{"compound": "fluorinated α-Al2O3(0001), with 15.3 bridging F per nm², after adsorbing 0.7 HF per nm²", "system": "1.37 nm² cell", "method": "r2SCAN+rVV10", "remark": "from a provisional projection", "H-F ICOHP (avg.), added H attached to 1 F [eV]": -9.79, "ICOBI-derived mean bond order of H–F bonds formed by added H having 1 F in the first coordination shell": 0.72}
{"compound": "α-MoO3(010) (initially bare) at a coverage of 1.5 HF/nm²", "system": "surface unit cell of 1.29 nm²", "method": "r2SCAN+rVV10", "remark": "from a provisional projection; the slab may be too thin", "H-F ICOHP (avg.), added H attached to 1 F [eV]": -9.16, "ICOBI-derived mean bond order of H–F bonds formed by added H having 1 F in the first coordination shell": 0.64}